r2SCAN with a full core hole predicts that an O atom (of a hydroxyl; neighbours In at 2.19 Å (which has 6 O), In at 2.20 Å (6 O), Zn at 2.27 Å (4 O); H at 0.981 Å; 0.98 Å from the defect) at interstitial H (charge +1; as a hydroxyl; nearest metals In at 2.6 Å, In at 2.6 Å, Zn at 2.8 Å, Ga at 3.0 Å and Ga at 3.0 Å) in low-density amorphous InGaZnO4 (5.53 g/cm³) (remark: such values missed their lab check; a learned potential made the glass) has a ΔE_onset (O K-edge XAS, relative to the same atom without the defect) of 2.28 eV and a shift in the center of gravity of the O K-edge absorption relative to the same atom without the defect of 0.71 eV.

r2SCAN with a full core hole gives an O atom (neighbours Ga at 1.82 Å (which has 4 O), Ga at 1.87 Å (4 O), In at 2.27 Å (6 O); 2.66 Å from the defect) at an O vacancy (charge +2; the missing O was bonded to 2 Ga and 1 Zn; nearest metals Ga at 2.5 Å, Zn at 2.7 Å, Ga at 2.7 Å, Ga at 2.9 Å and Ga at 3.1 Å) in amorphous indium gallium zinc oxide with an atomic ratio of In:Ga:Zn = 1:2:1 (remark: such values missed their lab check; a learned potential made the glass) a ΔE_onset (O K-edge XAS, relative to the same atom without the defect) of -0.28 eV and a shift in the center of gravity of the O K-edge absorption relative to the same atom without the defect of -0.22 eV.

LAK with a full core hole on r2SCAN geometries predicts that an O atom (neighbours Zn at 1.88 Å (which has 4 O), Zn at 1.93 Å (4 O), In at 2.07 Å (5 O); 3.32 Å from the defect) at an O vacancy (charge 0; the missing O was bonded to 3 In; nearest metals In at 1.8 Å, In at 1.9 Å, In at 2.3 Å, Zn at 3.1 Å and Zn at 3.2 Å) in amorphous In-Zn oxide (In:Zn = 1:5) (remark: such values missed their lab check; a learned potential made the glass) has a ΔE_onset (O K-edge XAS, relative to the same atom without the defect) of -0.54 eV and a shift in the center of gravity of the O K-edge absorption relative to the same atom without the defect of 0.15 eV.